Simulation summary

HfNi3 (No. 59), lattice fixed to that of NbNi3 by r²SCAN+rVV10 => density of states within about 0.2 eV of the Fermi level 0.443 states/eV per atom